Calculated properties

Q: What does r2SCAN give for Ba2 F6 Sr1 (Immm)?
A: The upper limit of the phonon spectrum is 357 cm^-1, the ω_LO,max at Γ is 357 cm^-1, the DOS-weighted average phonon frequency ω_av is 192 cm^-1, the Debye temperature from the mean lattice vibrational frequency is 367 K, the widest gap in the phonon density of states is 25 cm^-1 and the zero-point energy is 35.6 meV per atom.